DFT results

Within r2SCAN+rVV10 with HSE06 band edges, Ru (10-10) [P63/mmc] deposited on CuGaSe2 (101) [I-42d] (remark: this method failed a lab check: a barrier's change between two metals on one substrate) is found to have a φBn of 0.824 eV and a φBp of 0.539 eV.

Within r2SCAN with HSE06 band edges, the W–Ge (111) interface is found to have a φBn of 0.576 eV and a φBp of 0.0768 eV. In the lab, W on Ge shows a Schottky barrier for electrons of 0.48 eV (300 K, n-type; average where reported values spread).